crystal & symmetry & method & result \\
\hline
AuPd₆Zn & P4/mmm & r²SCAN & plasma frequency 5.82 eV; r.m.s. Fermi speed 4.27 ×10⁵ m/s; resistivity–mean free path product (ρλ) 7.74 ×10⁻¹⁶ Ω m²; lowest plasma frequency ω_p 5.75 eV; highest plasma frequency ω_p in any direction 5.86 eV; product of resistivity and electron mean free path along the most favourable axis 7.68 ×10⁻¹⁶ Ω m² \\
Sc₂Zn₃Zr & P3̄m1 & r²SCAN & plasma frequency 2.79 eV; r.m.s. Fermi speed 2.92 ×10⁵ m/s; resistivity–mean free path product (ρλ) 20.7 ×10⁻¹⁶ Ω m²; lowest plasma frequency ω_p 2.73 eV; highest plasma frequency ω_p in any direction 2.91 eV; product of resistivity and electron mean free path along the most favourable axis 19.4 ×10⁻¹⁶ Ω m² \\
LaPd4In6 & P-6m2 & r²SCAN & plasma frequency 4.70 eV; r.m.s. Fermi speed 6.95 ×10⁵ m/s; resistivity–mean free path product (ρλ) 16.7 ×10⁻¹⁶ Ω m²; lowest plasma frequency ω_p 4.06 eV; highest plasma frequency ω_p in any direction 5.76 eV; product of resistivity and electron mean free path along the most favourable axis 11.3 ×10⁻¹⁶ Ω m² \\
AuSc6S4 & Cmcm & r²SCAN & plasma frequency 2.86 eV; r.m.s. Fermi speed 3.19 ×10⁵ m/s; resistivity–mean free path product (ρλ) 20.9 ×10⁻¹⁶ Ω m²; lowest plasma frequency ω_p 1.94 eV; highest plasma frequency ω_p in any direction 3.68 eV; product of resistivity and electron mean free path along the most favourable axis 13.6 ×10⁻¹⁶ Ω m² \\
CRuSnY₂ & P4/mmm & r²SCAN & plasma frequency 5.01 eV; r.m.s. Fermi speed 6.63 ×10⁵ m/s; resistivity–mean free path product (ρλ) 13.2 ×10⁻¹⁶ Ω m²; lowest plasma frequency ω_p 4.59 eV; highest plasma frequency ω_p in any direction 5.76 eV; product of resistivity and electron mean free path along the most favourable axis 10.5 ×10⁻¹⁶ Ω m² \\
CGe₂Sc₂Y₂ & I4/mmm & r²SCAN & plasma frequency 1.13 eV; r.m.s. Fermi speed 4.54 ×10⁵ m/s; resistivity–mean free path product (ρλ) 190 ×10⁻¹⁶ Ω m²; lowest plasma frequency ω_p 0.90 eV; highest plasma frequency ω_p in any direction 1.50 eV; product of resistivity and electron mean free path along the most favourable axis 122 ×10⁻¹⁶ Ω m² \\
In₂Rh₃S₂ & R3̄m & r²SCAN & plasma frequency 3.06 eV; r.m.s. Fermi speed 3.73 ×10⁵ m/s; resistivity–mean free path product (ρλ) 20.4 ×10⁻¹⁶ Ω m²; lowest plasma frequency ω_p 3.05 eV; highest plasma frequency ω_p in any direction 3.07 eV; product of resistivity and electron mean free path along the most favourable axis 20.0 ×10⁻¹⁶ Ω m² \\
CoRuSn₄ & I422 & r²SCAN & plasma frequency 3.34 eV; r.m.s. Fermi speed 5.24 ×10⁵ m/s; resistivity–mean free path product (ρλ) 25.4 ×10⁻¹⁶ Ω m²; lowest plasma frequency ω_p 3.07 eV; highest plasma frequency ω_p in any direction 3.46 eV; product of resistivity and electron mean free path along the most favourable axis 25.1 ×10⁻¹⁶ Ω m² \\
Co₃RhTi₄ & R3̄m & r²SCAN & plasma frequency 3.64 eV; r.m.s. Fermi speed 3.22 ×10⁵ m/s; resistivity–mean free path product (ρλ) 13.2 ×10⁻¹⁶ Ω m²; lowest plasma frequency ω_p 3.58 eV; highest plasma frequency ω_p in any direction 3.76 eV; product of resistivity and electron mean free path along the most favourable axis 12.4 ×10⁻¹⁶ Ω m² \\
GePt₂Sr₂ & Fdd2 & r²SCAN & plasma frequency 2.30 eV; r.m.s. Fermi speed 3.74 ×10⁵ m/s; resistivity–mean free path product (ρλ) 39.0 ×10⁻¹⁶ Ω m²; lowest plasma frequency ω_p 1.39 eV; highest plasma frequency ω_p in any direction 2.91 eV; product of resistivity and electron mean free path along the most favourable axis 27.4 ×10⁻¹⁶ Ω m² \\
InY₅Zn₄ & P4/mmm & r²SCAN & plasma frequency 3.44 eV; r.m.s. Fermi speed 3.51 ×10⁵ m/s; resistivity–mean free path product (ρλ) 17.3 ×10⁻¹⁶ Ω m²; lowest plasma frequency ω_p 2.58 eV; highest plasma frequency ω_p in any direction 3.80 eV; product of resistivity and electron mean free path along the most favourable axis 14.6 ×10⁻¹⁶ Ω m² \\
S₄Y₆Zn & Cmcm & r²SCAN & plasma frequency 2.56 eV; r.m.s. Fermi speed 3.27 ×10⁵ m/s; resistivity–mean free path product (ρλ) 26.6 ×10⁻¹⁶ Ω m²; lowest plasma frequency ω_p 2.21 eV; highest plasma frequency ω_p in any direction 2.76 eV; product of resistivity and electron mean free path along the most favourable axis 23.8 ×10⁻¹⁶ Ω m² \\
Al₅Cu₃La & Cmcm & r²SCAN & plasma frequency 3.34 eV; r.m.s. Fermi speed 6.01 ×10⁵ m/s; resistivity–mean free path product (ρλ) 28.7 ×10⁻¹⁶ Ω m²; lowest plasma frequency ω_p 2.36 eV; highest plasma frequency ω_p in any direction 4.68 eV; product of resistivity and electron mean free path along the most favourable axis 15.8 ×10⁻¹⁶ Ω m² \\
MoRh₂V₅ & Amm2 & r²SCAN & plasma frequency 3.70 eV; r.m.s. Fermi speed 2.67 ×10⁵ m/s; resistivity–mean free path product (ρλ) 12.3 ×10⁻¹⁶ Ω m²; lowest plasma frequency ω_p 3.55 eV; highest plasma frequency ω_p in any direction 3.77 eV; product of resistivity and electron mean free path along the most favourable axis 12.0 ×10⁻¹⁶ Ω m² \\
FeHf₄Ni & I422 & r²SCAN & plasma frequency 2.30 eV; r.m.s. Fermi speed 1.96 ×10⁵ m/s; resistivity–mean free path product (ρλ) 20.1 ×10⁻¹⁶ Ω m²; lowest plasma frequency ω_p 2.28 eV; highest plasma frequency ω_p in any direction 2.32 eV; product of resistivity and electron mean free path along the most favourable axis 20.0 ×10⁻¹⁶ Ω m² \\
nickel arsenic sulfide (NiAsS) & P2₁3 & r²SCAN & plasma frequency 2.96 eV; r.m.s. Fermi speed 3.19 ×10⁵ m/s; resistivity–mean free path product (ρλ) 19.7 ×10⁻¹⁶ Ω m²; transport spin polarisation -12 % \\
Ca4AgAuN2 & Amm2 & r²SCAN & plasma frequency 0.85 eV; r.m.s. Fermi speed 3.66 ×10⁵ m/s; resistivity–mean free path product (ρλ) 286 ×10⁻¹⁶ Ω m²; lowest plasma frequency ω_p 0.10 eV; highest plasma frequency ω_p in any direction 1.08 eV; product of resistivity and electron mean free path along the most favourable axis 186 ×10⁻¹⁶ Ω m² \\
CuEu & Pnma & r²SCAN & plasma frequency 3.01 eV; r.m.s. Fermi speed 3.77 ×10⁵ m/s; resistivity–mean free path product (ρλ) 22.2 ×10⁻¹⁶ Ω m²; lowest plasma frequency ω_p 2.65 eV; highest plasma frequency ω_p in any direction 3.57 eV; product of resistivity and electron mean free path along the most favourable axis 15.8 ×10⁻¹⁶ Ω m² \\
CoCu₂RhSc₄ & R3̄m & r²SCAN & plasma frequency 4.49 eV; r.m.s. Fermi speed 4.62 ×10⁵ m/s; resistivity–mean free path product (ρλ) 12.1 ×10⁻¹⁶ Ω m²; lowest plasma frequency ω_p 4.25 eV; highest plasma frequency ω_p in any direction 4.60 eV; product of resistivity and electron mean free path along the most favourable axis 11.3 ×10⁻¹⁶ Ω m² \\
MoRhV₂ & P4/mmm & r²SCAN & plasma frequency 4.69 eV; r.m.s. Fermi speed 3.42 ×10⁵ m/s; resistivity–mean free path product (ρλ) 9.01 ×10⁻¹⁶ Ω m²; lowest plasma frequency ω_p 4.65 eV; highest plasma frequency ω_p in any direction 4.75 eV; product of resistivity and electron mean free path along the most favourable axis 8.41 ×10⁻¹⁶ Ω m² \\
Y₄Zn & C2/m & r²SCAN & plasma frequency 1.99 eV; r.m.s. Fermi speed 2.34 ×10⁵ m/s; resistivity–mean free path product (ρλ) 31.9 ×10⁻¹⁶ Ω m²; lowest plasma frequency ω_p 1.27 eV; highest plasma frequency ω_p in any direction 2.63 eV; product of resistivity and electron mean free path along the most favourable axis 19.8 ×10⁻¹⁶ Ω m² \\
NiPdRh & Pmm2 & r²SCAN & plasma frequency 4.99 eV; r.m.s. Fermi speed 3.32 ×10⁵ m/s; resistivity–mean free path product (ρλ) 7.62 ×10⁻¹⁶ Ω m²; lowest plasma frequency ω_p 4.42 eV; highest plasma frequency ω_p in any direction 5.64 eV; product of resistivity and electron mean free path along the most favourable axis 5.67 ×10⁻¹⁶ Ω m² \\
Ag₂AlGaSr & P4/nmm & r²SCAN & plasma frequency 5.54 eV; r.m.s. Fermi speed 7.62 ×10⁵ m/s; resistivity–mean free path product (ρλ) 12.7 ×10⁻¹⁶ Ω m²; lowest plasma frequency ω_p 4.36 eV; highest plasma frequency ω_p in any direction 6.04 eV; product of resistivity and electron mean free path along the most favourable axis 10.4 ×10⁻¹⁶ Ω m² \\
AlAu₄CaGa₂ & R3̄m & r²SCAN & plasma frequency 5.96 eV; r.m.s. Fermi speed 9.43 ×10⁵ m/s; resistivity–mean free path product (ρλ) 13.9 ×10⁻¹⁶ Ω m²; lowest plasma frequency ω_p 3.24 eV; highest plasma frequency ω_p in any direction 6.93 eV; product of resistivity and electron mean free path along the most favourable axis 10.6 ×10⁻¹⁶ Ω m² \\